| compound | space group | system | functional | remark | result |
|---|---|---|---|---|---|
| NbNiSi(001) slab | Pnma | 10.5 Å slab | BEEF-vdW | doubtful: it includes the strain energy of another functional's geometry | surface energy 2.77 J/m² |
| Ti2RhNiSb2 | R3m | neutral Ni vacancy, 24-site supercell | WC | - | density of states within about 0.4 eV of the Fermi level 0.625 states/eV per atom |
| MnFe2PdNi2 | - | (110) film, t ≈ 7 Å, outermost Mn atoms replaced with Re | r²SCAN | doubtful | net moment 1.41 μB per atom |
| 2H-niobium disulphide | - | Bi at the S position, 1 out of 16 | r2SCAN+rVV10 | - | substitution energy 2.07 eV |
| CaRhIn4 | Pmma | Zn at the In position (next to 2 Ca, 8 In and 2 Rh), 1 out of 16 | GGA-PBEsol | - | substitution energy 0.22 eV |
| TlSe-type InGaTe2 | I4/mcm | - | r2SCANh | - | computed widest gap near the Fermi level 0.408 eV; computed gap between filled and empty levels 0.408 eV |
| MgIrZn2(100) slab | I4/mmm | 5.7 Å slab | DFT-LDA | doubtful: it includes the strain energy of another functional's geometry | surface energy 2.15 J/m² |
| CaMgY2 | - | (110) film, about 8 Å thick (on the ordered crystal's own axes) | r²SCAN | - | density of states within about 0.2 eV of the Fermi level 1.267 states/eV per atom |
| SnMoSe4 | Cm | sheet, 2 layers | r2SCAN+rVV10 | - | mean distance to the nearest neighbour 2.573 Å; height between the outermost atoms 9.545 Å; mean spacing of the layers 6.181 Å |
| Ni4Zn(110) slab | I4/m | 7.8 Å slab | vdW-DF2 | - | net moment 0.32 μB per atom |
| CsRb2TaS2Se2 | Fmm2 | - | GGA-PBEsol | - | hole mass (harmonic mean over directions) 1.421 m_e; shear modulus (Hill average) 6.92 GPa; Young's modulus (Hill average) 18.19 GPa; highest zone-centre vibration of the computed cell 427.6 cm⁻¹; energy of mixing from Rb3TaS2Se2 and Cs3TaS2Se2 in the Fmm2 structure -5.512 meV/atom; Poisson's ratio (Hill average) 0.314 |
| CaZn2P2 | P-3m1 | neutral Ca antisite on the Zn site, 30-atom supercell, elemental reference states | GGA-PBEsol | - | defect formation energy -0.19 eV |
| ZrTi2SnS8 | P3m1 | As at the S position (site 2 of 8), 1 out of 24 | r2SCAN+D3(BJ) | - | computed gap between filled and empty levels 0.000 eV |
| CaAgGe2 | - | (010) film, around 8 Å in thickness, indices relative to the ordered structure's axes | GGA-PBEsol | - | density of states within about 0.2 eV of the Fermi level 0.453 states/eV per atom |
| inverse Heusler Mn2CoGe | F-43m | Sb substituting for Ge, 1 in 8 | GGA-PBEsol | doubtful | lattice constant a 5.682 Å; mean distance from the doped site to its 8 nearest neighbours 2.528 Å; change in volume per atom 1.822 % |
| ScAuAg | - | (110) film, ~7 Å thick | HSE | - | work function 4.09 eV |
| BaAl2O4 (barium monoaluminate) | C2 | - | GGA-PBEsol | - | mean distance from Ba to its 5 nearest neighbours 2.854 Å |
| Mg3Y4Ru2 | P2/m | - | PBEsol+DMFT | - | largest lasting moment of a d shell in the paramagnet 0.072 μB; largest instantaneous moment of a d shell 1.461 μB |
| cubic scandium(III) oxide | Ia-3 | Br at the O position, 1 out of 24 | r2SCAN+D3(BJ)-ATM | - | net spin moment of the cell 1 μB; largest spin moment on one atom 0.160 μB |
| Sr2Zr2Sb2OF2 | I4/mmm | neutral interstitial F, 36-atom supercell, elemental reference states | GGA-PBEsol | - | defect formation energy -3.17 eV |
| Y3Sb2Se | P-3m1 | S at the Se position, 1 out of 4 | HSE | - | density of states within about 0.4 eV of the Fermi level 0.254 states/eV per atom |
| Pb4Cd2SnTe7 | Cm | Ag at the Pb position (site 2 of 4), 1 out of 12 | GGA-PBEsol | - | lattice constant a 7.640 Å; lattice constant b 4.423 Å; lattice constant c 25.46 Å; mean distance from the doped site to its 6 nearest neighbours 3.028 Å; change in volume per atom -1.874 % |
| CaGa4O7 | C2/c | - | r²SCAN | - | lattice constant a 13.11 Å; lattice constant b 9.119 Å; lattice constant c 5.617 Å; β of the conventional cell 104.8 ° |
| Rh2MoO6(001) slab | P4_2/mnm | 18.0 Å slab | HISS | doubtful | computed band gap 1.04 eV |
| Ta4Al5 | I4/mmm | - | r²SCAN | - | density of states within about 0.2 eV of the Fermi level 0.335 states/eV per atom |
| Hf2Zr2Al3 | P6/mmm | Ta substituting for Zr, 1 in 12 | HSE | doubtful: it includes the strain energy of another functional's geometry | substitution energy 0.74 eV |
| Co7Ni5 | Pmm2 | neutral Co vacancy (site 5 of 5), 36-site supercell | AM05 | - | density of states within about 0.4 eV of the Fermi level 1.225 states/eV per atom; spin polarisation near the Fermi level -63.67 %; net spin moment of the cell 42.79 μB; largest spin moment on one atom 1.684 μB |
| BaCa2PSb | P4mm | - | r²SCAN | - | elastic constant C44 7.83 GPa; Poisson's ratio (Hill average) 0.318; longitudinal speed of sound in a polycrystal 3.702 km/s; transverse speed of sound in a polycrystal 1.913 km/s; elastic Debye temperature 188.9 K |
| Hf3TaFe4 | P4/mmm | neutral Hf vacancy (site 1 of 2), 32-atom supercell, elemental reference states | PET-OMat-S (machine-learned potential) | - | defect formation energy 3.76 eV |
| Ag12Zn3Ga | P4/mmm | neutral Zn antisite on the Ag site (site 3 of 5), 32-atom supercell, elemental reference states | r²SCAN | - | defect formation energy 0.01 eV |
| Co5CuAl6 | Cmmm | neutral Co vacancy (site 2 of 3), 36-site supercell | MS1 | - | density of states within about 0.4 eV of the Fermi level 0.350 states/eV per atom; spin polarisation near the Fermi level 19.77 %; net spin moment of the cell 7.878 μB; largest spin moment on one atom 0.965 μB |
| Mg3IrAu2 | P4/mmm | - | HSE03 | - | computed band gap 0.00 eV |